formula & space group & functional & negative of the reaction energy for O$_2$ uptake [eV per molecule] & first-step gravimetric O$_2$ capacity [%] \\
\hline
thallium gallium diselenide (TlGaSe$_2$) & P4$_1$2$_1$2 & r2SCAN+rVV10 & 4.55 & 5.6 \\
arsenopyrite-type rhodium diphosphide & P2$_1$/c & r2SCAN+rVV10 & 5.53 & 36.4 \\
AcCuO3 & Pm-3m & r2SCAN & 0.00 & 0.0 \\
In$_2$PbSe$_4$ & Pnma & r2SCAN+rVV10 & 4.09 & 6.4 \\